Mg2CdZnO4 (P3m1) | RPBE | harmonic mean of the directional hole effective masses: 1.190 m₀
CdZn2S3 (P3m1), -3.6% uniaxial strain along [1-100], other dimensions held | RPBE | harmonic mean of the directional hole effective masses: 0.560 m₀
Y2AlN3 (Immm) | LDA | harmonic mean of the directional hole effective masses: 0.423 m₀
Na3SbO4 (P-43n), -2% biaxial strain in the (111) plane | PBEsol | harmonic mean of the directional hole effective masses: 2.954 m₀ | strain energy: 1.418 meV atom⁻¹ | mean in-plane stress σ∥ (positive = tensile): -0.704 GPa
InGaAl2N4 (P-6m2), at 8 GPa | PBEsol | harmonic mean of the directional hole effective masses: 0.586 m₀
Mo4SeTe7 (P3m1), +1% uniaxial strain along [1-100] | LDA (remark: doubtful: the gap is so narrow that the bands may be inverted) | harmonic mean of the directional hole effective masses: 1.136 m₀
Hf3Si3N8 (C2) | PBE (remark: doubtful) | harmonic mean of the directional hole effective masses: 1.405 m₀
GeSi5N8 (Pm), +2% uniaxial strain along [100], other dimensions held | PBE | harmonic mean of the directional hole effective masses: 1.150 m₀ | applied uniaxial stress (σ > 0 for tension): 7.175 GPa
KMgSb (P4/nmm), -4.5% biaxial strain in the (110) plane, other dimensions held | r2SCAN+D4 (remark: doubtful) | harmonic mean of the directional hole effective masses: 0.549 m₀
cubic perovskite BaZrO3, at 9 GPa | PBE (remark: doubtful) | harmonic mean of the directional hole effective masses: 1.179 m₀
Al3GaSe6 (R3) | r²SCAN | harmonic mean of the directional hole effective masses: 0.502 m₀
In2GaAlO6 (Cm) | PBE+D3(BJ) (remark: doubtful) | harmonic mean of the directional hole effective masses: 0.798 m₀
MgZnSe2 (P3m1) | PBEsol | harmonic mean of the directional hole effective masses: 0.338 m₀ | Voigt–Reuss–Hill shear modulus: 19.23 GPa | Young's modulus E in the Hill approximation: 51.69 GPa | elastic stiffness constant C11: 82.38 GPa | elastic stiffness constant C12: 43.38 GPa
In2Al2S5O (C2), +2% uniaxial strain along [100], other dimensions held | PBE | harmonic mean of the directional hole effective masses: 0.438 m₀
Si (C2/m) | GFN1-xTB (tight binding) | harmonic mean of the directional hole effective masses: 0.357 m₀ [experiment: Si (Fd-3m): hole mass = 0.49 m_e (300 K)]
WMo2S6 (Cm), +3% biaxial strain in the (001) plane | vdW-DF2 | harmonic mean of the directional hole effective masses: 0.803 m₀